Computed values

At the PBEsol ΔSCF on HSE06 geometries level, a Ge atom (bonded to 3 Si at 2.43 to 2.65 Å and 1 Ge at 2.46 Å; 2.0 Å from the defect's centre; 5.8 Å into the Si0.75Ge0.25 from the interface) at a Si vacancy (charge -1; spin moment 1 μB; 4.8 Å into the Si0.75Ge0.25 from the interface) in a stack of SiO2 on Si0.75Ge0.25(001) strained to Si (remark: atoms' shifts narrowly missed their lab check; one small model of the interface; the alloy is an ordered stand-in) shows a screening part of ΔBE(Ge 2p) vs. avg. BE inside defect-free Si0.75Ge0.25 of -0.17 eV.